DFT results

Compound	Space group	System	expt.	Method	Remark	Result
TaVNbRu	P4mm	-	-	HSE06	-	elastic Debye temperature 374.3 K
NaHSeO4	I-4	-	-	TASK	-	mean electron effective mass 0.68 m_e
Na2CdSnSe4	I-4	-	-	vdW-DF3-opt1	doubtful: it relaxed to a cell whose proportions differ from the given one's by over 8%	formation energy -0.7 eV/atom
LaRhTe	F-43m	-	-	PBEsol	-	volume 25 Å³/atom
SrMg2PAs	P3m1	-	-	HSE06	-	mean electron effective mass 0.37 m_e
Sc2Cd	Cmcm	-	-	PBEsol	-	elastic Debye temperature 292.9 K
Nb4Ti3Mo2	P-3m1	-	-	r2SCAN+SOC	-	volume 17 Å³/atom
MgWN2	P63mc	-	-	BEEF-vdW	-	calculated band gap 0.2 eV
TaHfInC	P-3m1	in the TaNbInC lattice	-	r2SCAN	-	mean distance to the nearest neighbour 2.391 Å; mean distance from the Hf site to its 3 nearest neighbours 2.213 Å
CaThBr6	C2/m	-	-	r2SCAN+D4	-	volume 36 Å³/atom
Ti2W3	R-3m	+3% biaxial strain in the (0001) plane, other dimensions held	-	r2SCAN	-	lowest optical phonon at the zone centre (negative if imaginary) 134.5 cm⁻¹
Pb3SiO8	Immm	-	-	B3LYP+SOC	-	calculated smallest direct gap 1.079 eV
Sc3Co6CdIn2	C2/m	-	-	r2SCAN	-	density 7.899 g/cm³; mean distance to the nearest neighbour 2.657 Å; lattice constant a 8.813 Å; lattice constant b 6.013 Å; lattice constant c 6.818 Å; β of the conventional cell 104.9 °
Ga2AlP2As	P-3m1	-	-	PET-OMat-S (machine-learned potential)	-	volume 18 Å³/atom
NbWB2	Pmc21	-	-	SG4	-	formation energy -0.7 eV/atom
CaRhNiGa2	I-4m2	-	-	HSE06	-	lowest optical phonon at the zone centre (negative if imaginary) 117.0 cm⁻¹
NaHf2N3	P-3m1	+0.5% biaxial strain in the (0001) plane	-	vdW-DF3-opt2	without LO-TO splitting	highest zone-center phonon frequency 628 cm-1
Ca2PtO4	Cmmm	-	-	PBEsol	-	static dielectric constant 10
Pb3ZnSTe2Se	Pm	-	-	r2SCAN	-	volume 31 Å³/atom
MgPt5	Cmmm	-	-	HSE06	-	volume 15 Å³/atom
CrMn2Ni	P4/mmm	+0.75% uniaxial strain along [100]	-	PBEsol	doubtful; without LO-TO splitting	highest zone-center phonon frequency 293 cm-1
Mn3HgTe4	P1	-	-	r2SCAN	-	longest distance from Hg to its first shell of neighbours 2.845 Å
ZrPd2Au	I4/mmm	-	-	LDA	-	volume 16 Å³/atom
ordered ZnIn0.5Ga1.5O4	R-3m	-	-	PBEsol	-	bulk modulus 173 GPa
ordered AgCuAl2.5In1.5	Fmm2	-	-	vdW-DF2	-	volume 22 Å³/atom
CaRhNi	Imma	-	-	PBEsol	-	bulk modulus 124 GPa
Ba2FeH6	Fm-3m	-	-	WC	-	hole mass (harmonic mean over directions) 6.680 m_e; shear modulus (Hill average) 22.31 GPa; Young's modulus (Hill average) 57.89 GPa; elastic constant C11 89.13 GPa; elastic constant C12 26.75 GPa
Gd3RbNa2S6	C2/m	-	-	HSE06	-	bulk modulus 44 GPa
full-Heusler ScPd2Sn	-	uniaxial strain ε = +2% along [001]	unstrained ScPd2Sn (BiF3 type, Fm-3m): band gap = 0 eV (a metal, no gap)	r2SCAN+SOC	-	calculated band gap 0.0 eV
Zn3Cd2S2Te3	Cm	-	-	r2SCAN	-	volume 27 Å³/atom
ZrTiZnGa	I-4m2	-	-	r2SCAN	-	phonon-limited resistivity at 300 K 40 μΩ cm
Ga2Al2P3Sb	C2	-	-	PBEsol	doubtful	mean electron effective mass 0.29 m_e